DFT (r2SCAN) run on monoclinic ordered Sn₀.₅Ge₀.₅S (101) surface (P2₁, No. 4) finished: surface energy = 0.28 J/m²
r2SCAN+U run on Ti2GeO5 (Pbca) finished: formation energy per atom = -2.80 eV/atom